{"formula": "tetragonal GeHfO3", "sg": "No. 87", "case": "at 0.5 GPa", "xc": "PBEsol", "remark": "doubtful", "hole effective mass (harmonic mean over directions) [m0]": 1.481}
{"formula": "rhombohedral SrAl2B2O7", "sg": "No. 155", "xc": "LDA", "remark": "doubtful", "hole effective mass (harmonic mean over directions) [m0]": 4.553}
{"formula": "monoclinic Ti3N2O3", "sg": "No. 8", "case": "-0.5% biaxial strain in the (010) plane", "xc": "PBE", "remark": "doubtful", "hole effective mass (harmonic mean over directions) [m0]": 1.048}
{"formula": "ScNbO4", "sg": "P-4m2", "case": "on the lattice of YNbO4", "xc": "PBE", "remark": "doubtful", "hole effective mass (harmonic mean over directions) [m0]": 1.794}